{"compound": "perovskite VScO3(121) surface", "method": "r2SCAN+U", "E_ads(H) on an anion [eV]": -0.27}
{"compound": "RuCa6O8(111) surface", "space_group": "Fm-3m", "method": "r2SCAN", "E_ads(H) on an anion [eV]": -0.76}
{"compound": "hexagonal gadolinia(0001) surface", "space_group": "P-3m1", "system": "on: anion", "method": "r2SCAN", "E_ads(H) on an anion [eV]": 1.68}
{"compound": "Y2MoO6", "space_group": "C2/c", "system": "(221) surface, on: anion", "method": "r2SCAN", "E_ads(H) on an anion [eV]": -0.99}
{"compound": "Ni12La18O41(010) surface", "space_group": "Cm", "method": "r2SCAN+U", "E_ads(H) on an anion [eV]": -1.15}
{"compound": "Fe11O12(20-1) surface", "space_group": "P-1", "method": "r2SCAN+U", "E_ads(H) on an anion [eV]": -0.68}
{"compound": "Rb2TiO8P2(100) surface", "space_group": "Pnma", "method": "r2SCAN", "E_ads(H) on an anion [eV]": 0.66}
{"compound": "CoO2", "space_group": "C2/m", "system": "(10-1) surface, on: anion, u: Co 1", "method": "r2SCAN+U with 1 eV on Co", "E_ads(H) on an anion [eV]": -2.44}
{"compound": "Mo2MgLa4O12(-112) surface", "space_group": "P-1", "method": "r2SCAN+U", "E_ads(H) on an anion [eV]": -0.76}
{"compound": "spinel magnesium ferrite(100) surface", "method": "r2SCAN+U", "E_ads(H) on an anion [eV]": -1.08}
{"compound": "orthorhombic MoCaO3(110) surface", "method": "r2SCAN+U", "E_ads(H) on an anion [eV]": -0.34}
{"compound": "α-manganese molybdate(110) surface", "system": "on: anion", "method": "r2SCAN+U", "E_ads(H) on an anion [eV]": 0.20}